Simulation summary

formula & symmetry & system & method & DOS near E$_{F}$ (about ±0.2 eV) [states/eV per atom] & spin polarization near the Fermi level [%] & largest atomic spin magnetic moment [μB] \\
\hline
Hf2ZrCr2N5 & R3m & +1.5% biaxial strain in the (0001) plane & TPSS & 0.256 & -33.26 & 2.435 \\